formula & space group & method & longest center-to-vertex distance in the Pb coordination polyhedron [angstrom] \\
\hline
Pb2ZrTiO6 & Amm2 & DFT (PBE) & 3.029 \\